- Sc2InGa2N5 (space group C2/m): PET-OMat-S (machine-learned potential) (remark: without LO-TO splitting) highest phonon wavenumber at q = 0 (without LO–TO splitting) 583 1/cm
- MgZrPtAg (space group F$\bar{4}$3m, no. 216): GGA-PBEsol (remark: without LO-TO splitting) highest phonon wavenumber at q = 0 (without LO–TO splitting) 257 1/cm
- Mn8Si (space group I4/mmm): r²SCAN (remark: without LO-TO splitting) highest phonon wavenumber at q = 0 (without LO–TO splitting) 354 1/cm
- BaMg2AuAg (space group I4mm): GGA-PBEsol (remark: without LO-TO splitting) highest phonon wavenumber at q = 0 (without LO–TO splitting) 246 1/cm
- Ca$_{3}$MgAg$_{2}$ (space group P4/mmm, no. 123): PET-MAD-S 1.6 (machine-learned potential) (remark: without LO-TO splitting) highest phonon wavenumber at q = 0 (without LO–TO splitting) 207 1/cm
- Sc$_{5}$GeTe$_{4}$ (space group I4/m, no. 87): PET-MAD-S 1.6 (machine-learned potential) (remark: without LO-TO splitting) highest phonon wavenumber at q = 0 (without LO–TO splitting) 250 1/cm
- Zr$_{4}$PtCu (space group P4/mmm, no. 123): EAM (force field) (remark: without LO-TO splitting) highest phonon wavenumber at q = 0 (without LO–TO splitting) 204 1/cm
- PtPd$_{2}$Al (space group I4/mcm, no. 140): EAM (force field) (remark: doubtful; without LO-TO splitting) highest phonon wavenumber at q = 0 (without LO–TO splitting) 291 1/cm
- MgScIr$_{2}$Ga$_{2}$ (space group P$\bar{3}$m1, no. 164): GGA-PBEsol (remark: without LO-TO splitting) highest phonon wavenumber at q = 0 (without LO–TO splitting) 367 1/cm
- CsTlTe (space group P3m1, no. 156): LDA (remark: without LO-TO splitting) highest phonon wavenumber at q = 0 (without LO–TO splitting) 98 1/cm
- Li$_{2}$RuBr$_{6}$ (space group P$\bar{3}$1m, no. 162): rVV10 (remark: without LO-TO splitting) highest phonon wavenumber at q = 0 (without LO–TO splitting) 272 1/cm
- Sr2Cu (space group I4/mcm): PET-OMat-S (machine-learned potential) (remark: without LO-TO splitting) highest phonon wavenumber at q = 0 (without LO–TO splitting) 119 1/cm
- Sc$_{2}$SbSe (space group P$\bar{6}$m2, no. 187): PET-OMat-S (machine-learned potential) (remark: without LO-TO splitting) highest phonon wavenumber at q = 0 (without LO–TO splitting) 263 1/cm
- ordered Ta$_{0.5}$Nb$_{0.5}$NiAl$_{2}$ (space group Cm, no. 8): GGA-PBEsol (remark: without LO-TO splitting) highest phonon wavenumber at q = 0 (without LO–TO splitting) 381 1/cm
- Ca$_{2}$Au$_{6}$Sb (space group P$\bar{3}$m1, no. 164): SevenNet-l3i5 (machine-learned potential) (remark: without LO-TO splitting) highest phonon wavenumber at q = 0 (without LO–TO splitting) 153 1/cm
- Ta$_{4}$W$_{5}$ (space group I4/mmm, no. 139): GGA-PBEsol (remark: without LO-TO splitting) highest phonon wavenumber at q = 0 (without LO–TO splitting) 202 1/cm